We ran r2SCAN+rVV10 on YNi2SiP in I4mm and found that its volume is 14.2 Å³ per atom. We ran PBEsol on MgZn₂O₃ in P3̄m1 and found that its volume is 9.6 Å³ per atom.